[r²SCAN] a-InGaZnO4 (low density, 4.75 g/cc), O atom (bonded to 1 In and 2 Ga; 3.02 Å from the defect) at interstitial H (charge -1; as a hydroxyl; nearest metals Ga at 2.5 Å, Zn at 2.5 Å, Ga at 2.9 Å, Zn at 2.9 Å and Zn at 3.2 Å) (remark: not checked against measurements; a learned potential made the glass; metals trap two of the electrons, and in HSE06 such forms are almost never as stable as charge +1; includes a lasting rearrangement of the glass; without the cell's charged background, about 0.2 eV higher per unit of positive charge; with the core hole its sign may differ): O 1s binding energy shift in the initial-state approximation, relative to the O mean in the pristine film = 0.11 eV, change in the atom's initial-state O 1s binding energy on introducing the defect = -0.32 eV